Calculated properties

compound & symmetry & functional & formation enthalpy [eV/atom] \\
\hline
KLa$_3$B$_{24}$ & Im-3m, cubic & r²SCAN & -0.54 \\
V$_3$W$_{13}$SnAs & I4mm, tetragonal & PBEsol & -0.05 \\
Ta$_4$Ni$_3$Os$_3$Rh$_2$ & Pm, monoclinic & r²SCAN & -0.39 \\
Ir6Pt2B8I & C2/m & r²SCAN & -0.19 \\